With DD-RSH-CAM, we obtain for a substitutional Ga impurity at the Al site in Al8SbAs7 in F-43m (ordered alloy, 16e, local environment 3As+1Sb, average bond 2.49 Å) a closest gallium–arsenic distance, charge state 0 of 2.47 Å and a Ga displacement from the ideal lattice site, charge state 0 of 0.01 Å.